DFT results

Q: What does r2SCAN give for TiVN(001) (P4/nmm)?
A: The work function φ is 3.28 eV.

Q: What does r2SCAN give for Mg2Ni4C (I4_1/amd)?
A: The formation energy from the elements is -0.12 eV per atom.

Q: What does r2SCAN+rVV10 give for ordered GeTe0.75S0.25 (R3m)?
A: The net magnetic moment μ is 0.00 μB/atom.

Task: estimate the r2SCAN+rVV10 result for MnSbS3 (C2/m).
Answer: V/N 21.8 Å³ per atom